Computed values

| crystal | space group | method | result |
|---|---|---|---|
| Ag₄BaSb₂ | P4₂/mnm, no. 136 | r2SCAN | formation energy -0.4 eV/atom |
| FrGdSe₂ | R3̄m, no. 166 | HSE06 | computed least direct gap 2.69 eV; computed band gap with spin-orbit coupling 2.46 eV |